amorphous Al2O3 with 7.2×10¹⁴ OH/cm², SiHCl3 adsorbed, 1.11 nm² cell by r2SCAN+rVV10 (remark: includes a surface proton's move; one patch of a glass that a learned potential made; the slab has a lower form) → nearest-neighbour distance from the molecule's Si to surface O 1.85 Å, nearest-neighbour distance from the molecule's Cl to surface H 2.17 Å, largest relative Si–Cl bond length change (elongation) in the adsorbed molecule 12 %, Q_Bader(adsorbate) 0.01 e